DFT results

Task: estimate the DFT-r2SCAN result for C on As's site next to a vacancy of As in zinc-blende GaAs (F-43m) (charge +2, Cs symmetry, local vibrational mode: the highest of 3, mainly a stretch of Ga-C).
Answer: isotope shift of the harmonic wavenumber (¹³C in place of ¹²C at the defect's C) -22.9 cm-1

Q: What does DFT-r2SCAN give for N at the O position next to N at the O position (NO–NO) in cubic scandium oxide (Ia-3, #206) (charge +2, C2 symmetry, local vibrational mode: the only one, mainly a stretch of N-N) (remark: its lab check passed, but had no case like this)?
A: The isotope shift of the harmonic wavenumber (¹⁵N in place of ¹⁴N at both of the defect's N) is -49.4 cm-1.

Task: estimate the DFT-r2SCAN result for Mg at the Si position next to B at the Si position (MgSi–BSi) in 4H-silicon carbide (4H polytype, charge 0, C1 symmetry, local vibrational mode: the 2nd highest of 3, in a phonon gap) (remark: its lab check passed, but had no case like this; the ground state's spin is unsure).
Answer: isotope shift of the harmonic wavenumber (¹⁰B in place of ¹¹B at the defect's B) 5.6 cm-1

Q: What does DFT-r2SCAN give for O at the S position next to O at the S position (OS–OS) in 2H-molybdenum disulfide (2H polytype, at the measured lattice, charge 0, D3h symmetry, local vibrational mode: the 2nd highest of 4, shared by the defect's O and O)?
A: The isotope shift of the harmonic wavenumber (¹⁸O in place of ¹⁶O at both of the defect's O) is -18.7 cm-1.

Q: What does DFT-r2SCAN give for interstitial H next to C at the Si position ($\mathrm{H_{i}}$–$\mathrm{C_{Si}}$) in zinc-blende Si$_{0.5}$Ge$_{0.5}$ (F-43m, #216) (an ordered alloy, charge 0, C3v symmetry, local vibrational mode: the highest of 4, mainly a stretch of C-H)?
A: The isotope shift of the harmonic wavenumber (D in place of the defect's H) is -720.9 cm-1, the harmonic H/D wavenumber ratio (D in place of the defect's H) is 1.362 and the isotope shift of the harmonic wavenumber (¹³C in place of ¹²C at the defect's C) is -7.9 cm-1.

Task: estimate the DFT-r2SCAN result for interstitial H next to a P-site vacancy ($\mathrm{H_{i}}$–$\mathrm{V_{P}}$) in 3C-gallium phosphide (charge +2, C3v symmetry, local vibrational mode: the highest of 2, mainly a stretch of Ga-H).
Answer: isotope shift of the harmonic wavenumber (D in place of the defect's H) -447.2 cm-1 and harmonic H/D wavenumber ratio (D in place of the defect's H) 1.405

Task: estimate the DFT-r2SCAN result for Re at the W position next to N at the Se position (ReW–NSe) in 2H-tungsten diselenide (2H polytype, at the measured lattice, charge 0, Cs symmetry, local vibrational mode: the 2nd highest of 4).
Answer: isotope shift of the harmonic wavenumber (¹⁵N in place of ¹⁴N at the defect's N) -18.7 cm-1

Task: estimate the DFT-r2SCAN result for a substitutional Si atom next to a substitutional P atom (SiGe–PGe) in diamond-cubic germanium (Fd-3m, #227) (at the measured lattice, charge +1, C3v symmetry, local vibrational mode: the 3rd highest of 3, 2-fold degenerate).
Answer: isotope shift of the harmonic wavenumber (³⁰Si in place of ²⁸Si at the defect's Si) -0.8 cm-1

Q: What does DFT-r2SCAN give for interstitial H ($\mathrm{H_{i}}$) in theta-alumina (C2/m, #12) (charge +1, Cs symmetry, local vibrational mode: the highest of 2, mainly a stretch of O-H)?
A: The isotope shift of the harmonic wavenumber (D in place of the defect's H) is -981.5 cm-1, the harmonic H/D wavenumber ratio (D in place of the defect's H) is 1.376 and the isotope shift of the harmonic wavenumber (¹⁸O in place of ¹⁶O at an O 0.97 Å from the defect's H) is -10.9 cm-1.

Task: estimate the DFT-r2SCAN result for B on Ga's site next to interstitial N in wurtzite GaN (P63mc) (charge 0, Cs symmetry, local vibrational mode: the 8th highest of 10, in a phonon gap) (remark: its lab check passed, but had no case like this).
Answer: isotope shift of the harmonic wavenumber (¹⁵N in place of ¹⁴N at the defect's N) -0.5 cm-1, isotope shift of the harmonic wavenumber (¹⁰B in place of ¹¹B at the defect's B) 2.7 cm-1 and isotope shift of the harmonic wavenumber (¹⁵N in place of ¹⁴N at an N 1.36 Å from the defect's N) -7.1 cm-1

Task: estimate the DFT-r2SCAN result for B at the Mg position next to B at the Mg position (BMg–BMg) in rock-salt magnesium oxide (charge +2, Ci symmetry, local vibrational mode: the 5th highest of 8, mostly of atoms other than the defect's B and B) (remark: its lab check passed, but had no case like this).
Answer: isotope shift of the harmonic wavenumber (¹⁰B in place of ¹¹B at both of the defect's B) 2.6 cm-1

Q: What does DFT-r2SCAN give for interstitial H next to a Te-site vacancy ($\mathrm{H_{i}}$–$\mathrm{V_{Te}}$) in cubic cadmium telluride (charge +1, C2v symmetry, local vibrational mode: the 2nd highest of 3, a bend or wag of H across its bonds to Cd and Cd)?
A: The isotope shift of the harmonic wavenumber (D in place of the defect's H) is -190.7 cm-1 and the harmonic H/D wavenumber ratio (D in place of the defect's H) is 1.406.

Task: estimate the DFT-r2SCAN result for interstitial H next to Ta at the Hf position ($\mathrm{H_{i}}$–$\mathrm{Ta_{Hf}}$) in ordered Hf$_{0.5}$Zr$_{0.5}$O$_{2}$ (Pc, #7) (polar orthorhombic phase, Hf and Zr in alternate (001) planes, charge -1, C1 symmetry, local vibrational mode: the 2nd highest of 3).
Answer: isotope shift of the harmonic wavenumber (D in place of the defect's H) -410.5 cm-1 and harmonic H/D wavenumber ratio (D in place of the defect's H) 1.395

Q: What does DFT-r2SCAN give for Si at the In position next to F at the O position (SiIn–FO) in bixbyite indium oxide (Ia-3, #206) (charge +2, C1 symmetry, local vibrational mode: the 5th highest of 5, in a phonon gap) (remark: its lab check passed, but had no case like this; may lie within the host's longitudinal optical band)?
A: The isotope shift of the harmonic wavenumber (³⁰Si in place of ²⁸Si at the defect's Si) is -0.5 cm-1.

Q: What does DFT-r2SCAN give for Si at the Y position next to Hf at the Y position (SiY–HfY) in C-type yttrium oxide (charge 0, C1 symmetry, local vibrational mode: the highest of 3) (remark: its lab check passed, but had no case like this)?
A: The isotope shift of the harmonic wavenumber (³⁰Si in place of ²⁸Si at the defect's Si) is -9.9 cm-1 and the isotope shift of the harmonic wavenumber (¹⁸O in place of ¹⁶O at an O 1.70 Å from the defect's Si) is -12.6 cm-1.